First-principles data

Crystal	Case	Functional	Remark	Result
otherwise H-covered Ge(001)-2×1	reaction SiH4(g) → SiH3* + H* (dissociative adsorption) at the two atoms of one dimer (bare Ge and bare Ge), 2.56 nm² cell	r²SCAN+rVV10	-	length of the new Si-Ge bond in the product 2.37 Å; length of the new H-Ge bond in the product 1.54 Å
clean p(2×2)-reconstructed Si₀.₅Ge₀.₅(100) surface with asymmetric dimers	reaction SiHCl3 → SiHCl2* + Cl*, 1.22 nm² cell	r²SCAN+rVV10	one random arrangement of the alloy	length of the new Si-Ge bond in the product 2.36 Å; length of the new Cl-Si bond in the product 2.08 Å
otherwise H-covered Si0.75Ge0.25(001)-2×1, strained to the lattice of Si (−1.0%)	reaction SiH2Cl2(g) → SiH2Cl* + Cl* (dissociative adsorption) at the two atoms of one dimer (bare Ge and bare Ge), 2.36 nm² cell	r²SCAN+rVV10	one random arrangement of the alloy	length of the new Si-Ge bond in the product 2.37 Å; length of the new Cl-Ge bond in the product 2.19 Å